DFT results

* cubic Cu7P [Fm-3m, cubic], neutral P_Cu defect (next to 10 Cu and 2 P), 32-atom supercell: r2SCAN average nearest-neighbor outward relaxation at the defect site 0.016 Å, maximum change in position of a host atom 0.168 Å
* cubic BaCa3Pd [Pm-3m, cubic], neutral V_Ba defect, 40-atom supercell: r2SCAN average nearest-neighbor outward relaxation at the defect site -0.075 Å, maximum change in position of a host atom 0.075 Å